First-principles data

When thiophene adsorbed on bare Ru(0001) (coverage 0.99 × 10¹⁴ cm⁻², molecular state) is calculated with rev-vdW-DF2 (remark: at best metastable, as a reacted form is lower in r2SCAN+rVV10), the shortest S-Ru bond length between adsorbate and surface is 2.36 Å.